Calculated properties

rev-vdW-DF2 on r2SCAN+rVV10 geometries gives one H2 molecule in fluorosilicate glass (SiOF) with 7 atomic percent fluorine (model composition Si₃₆F₈O₆₈) (lowest-energy site in one cell, centered 2.97 Å from the nearest atom of the pristine glass, shortest contact H–F 2.82 Å) (remark: not checked against measurements; the glass is a bond-switching model) a solution energy E_sol (gas-phase reference, negative = bound) of -0.15 eV.
r2SCAN meta-GGA predicts that an Ru atom inserted into amorphous TaB₂ (relaxed from the largest voids, site-averaged) (remark: not checked against measurements; a learned potential made the glass) has a solution energy relative to bulk Ru of 0.26 eV.
optB86b-vdW on r2SCAN geometries predicts that a Mn atom occupying a Si lattice site (MnSi) in CoSi₂ (cobalt disilicide) (#225) (element-rich limits at μ_i = μ_i(pure element) or where a vacancy formation energy reaches zero, other compounds neglected) (remark: not checked against measurements) has a heat of solution of bulk manganese at the Co-rich limit of 0.08 eV and a heat of solution of bulk manganese at the Si-rich limit of 0.75 eV.
r2SCAN meta-GGA gives an Ti atom inserted into amorphous NbN (relaxed from the largest voids, site-averaged) (remark: not checked against measurements; a learned potential made the glass; the glass settled further at some sites) a solution energy relative to bulk Ti of -1.43 eV.
HSE06 on r2SCAN geometries gives an Ru atom inserted into amorphous Nb₂O₅ (charge state +2, E_F at midgap, averaged over the lowest-energy site of each cell) (remark: not checked against measurements; a learned potential made the glass; the glass settled further in some cells) a solution energy relative to an isolated Ru atom of -6.17 eV.
r2SCAN meta-GGA predicts that an extra Be atom in amorphous TaN (relaxed from the largest voids, mean over sites) (remark: not checked against measurements; a learned potential made the glass) has a solution energy relative to bulk Be of -0.37 eV.
r2SCAN meta-GGA predicts that an Mo atom inserted into amorphous Ga₂O₃ (charge state +4, E_F at midgap, averaged over the lowest-energy site of each cell) (remark: not checked against measurements; a learned potential made the glass) has a solution energy relative to bulk Mo of -2.10 eV and a solution energy relative to an isolated Mo atom of -7.71 eV.
r2SCAN+rVV10 on r2SCAN geometries predicts that an extra La atom in amorphous SiOₓ with x = 1.5 (charge 0, mean over cells' lowest sites) (remark: not checked against measurements; the glass is a bond-switching model) has a solution energy relative to bulk La of -0.22 eV and a solution energy relative to an isolated La atom of -4.44 eV.
r2SCAN+rVV10 on r2SCAN geometries gives an extra In atom in amorphous sp²-bonded BN (charge +2, Fermi level at mid-gap, mean over cells' lowest sites) (remark: not checked against measurements; the glass is a bond-switching model; the glass settled further in some cells; charge or spin leaves the guest in some cells) a solution energy relative to bulk In of 2.02 eV and a solution energy relative to an isolated In atom of -0.62 eV.
PBE0-D3(BJ) on r2SCAN+rVV10 geometries gives one Xe atom in P-doped amorphous SiO2 (PSG) with eight Si atoms for every P atom (simulation cell Si₃₂P₄O₇₄) (lowest-energy site in one cell, centered 3.25 Å from the nearest atom of the pristine glass, shortest contact Xe–O 3.32 Å) (remark: not checked against measurements; the glass is a bond-switching model) a solution energy E_sol (gas-phase reference, negative = bound) of -0.38 eV.
optB86b-vdW on r2SCAN geometries gives a Sn atom occupying a N lattice site (SnN) in ZrN (zirconium(III) nitride) (#225) (remark: not checked against measurements) a dissolution energy of Sn with bulk Sn and N₂ as reference states of 10.06 eV.
RPBE on r2SCAN geometries predicts that an Ti atom inserted into amorphous W₃₆Si₁₄N₅₀ (relaxed from the largest voids, site-averaged) (remark: not checked against measurements; a learned potential made the glass; the glass settled further at some sites) has a solution energy relative to bulk Ti of -1.79 eV.
r2SCAN+rVV10 predicts that one He atom in organosilicate glass (SiCOH) with CH2 as a quarter of its bridges (modelled as Si32C16O48H32) (at one cell's lowest site, centred 2.57 Å from the nearest atom of the undisturbed glass, closest contact He to H 2.59 Å) (remark: not checked against measurements; the glass is a bond-switching model) has a solution energy E_sol (gas-phase reference, negative = bound) of -0.03 eV and a solution-energy zero-point correction ΔE_ZPE of 0.02 eV.
PBEsol on rescaled r2SCAN geometries predicts that the S–vacancy complex in Mo (molybdenum) (#229) (S coordinated by 13 Mo, vacancy formation energy included, S referenced to gas-phase S₂) (remark: not checked against measurements) has a solution energy E_sol excluding zero-point energy of 0.03 eV and a solution energy with zero-point vibrational energy (ZPVE) evaluated at the r2SCAN level of 0.04 eV.
r2SCAN meta-GGA predicts that interstitial F (Fᵢ) in RuSi (ruthenium monosilicide) (#221) (lowest-energy site, F coordinated by 1 Si, host Si displaced off-lattice, F referenced to HF with H₂ as by-product) (remark: not checked against measurements) has a solution energy E_sol excluding zero-point energy of 5.14 eV and a zero-point-corrected energy of solution ΔE_sol of 5.11 eV.
DD-PBE0 on r2SCAN geometries gives an extra Cu atom in amorphous HfSiO4 (charge +1, Fermi level at mid-gap, mean over cells' lowest sites) (remark: not checked against measurements; a learned potential made the glass) a solution energy relative to an isolated Cu atom of -3.04 eV.
rev-vdW-DF2 on r2SCAN+rVV10 geometries gives one H2 molecule in TiSi₂O₆ glass (lowest-energy site in one cell, centered 3.09 Å from the nearest atom of the pristine glass, shortest contact H–O 2.90 Å) (remark: not checked against measurements; a learned potential made the glass) a solution energy E_sol (gas-phase reference, negative = bound) of -0.15 eV.
PBEsol on r2SCAN geometries gives an Ru atom inserted into amorphous Ta₇₅Si₂₅ (relaxed from the largest voids, site-averaged) (remark: not checked against measurements; a learned potential made the glass) a solution energy relative to bulk Ru of 0.34 eV.
r2SCAN meta-GGA gives a Ru atom occupying a Ti lattice site (RuTi) in Ti₂N (dititanium nitride) (#136) (remark: not checked against measurements) a heat of solution of ruthenium (references: bulk Ru and bulk Ti) of 1.98 eV.
r2SCAN meta-GGA gives an Zn atom inserted into amorphous TiO₂ (charge state +2, E_F at midgap, averaged over the lowest-energy site of each cell) (remark: not checked against measurements; a learned potential made the glass) a solution energy relative to bulk Zn of -2.76 eV and a solution energy relative to an isolated Zn atom of -4.24 eV.
r2SCAN+rVV10 gives one Ar atom in amorphous carbon hydrogenated to 36 at.% H (model composition C₉₆H₅₄) (lowest-energy site in one cell, centered 2.8 Å from the nearest atom of the pristine glass, shortest contact Ar–H 2.80 Å) (remark: not checked against measurements; the glass is a bond-switching model) a solution energy E_sol (gas-phase reference, negative = bound) of -0.28 eV and a solution-energy zero-point correction ΔE_ZPE of 0.01 eV.
HSE06 on r2SCAN geometries predicts that germanium interstitial in hydrogenated silicon nitride glass (SiN:H), 20 at.% hydrogen (charge state +4, E_F at midgap, averaged over the lowest-energy site of each cell) (remark: not checked against measurements; the glass is a bond-switching model; the guest binds to a flaw of the glass in some cells) has a solution energy relative to an isolated Ge atom of 4.29 eV.
r2SCAN+rVV10 on rescaled r2SCAN geometries predicts that the F–vacancy complex in Cu (copper) (#225) (F coordinated by 12 Cu, vacancy formation energy included, F referenced to gas-phase F₂) (remark: not checked against measurements) has a solution energy E_sol excluding zero-point energy of -0.73 eV.
RPBE on r2SCAN geometries gives Co on Ta's site in Ta (Im-3m) (remark: not checked against measurements) a solution energy of Co relative to bulk Co of 0.01 eV.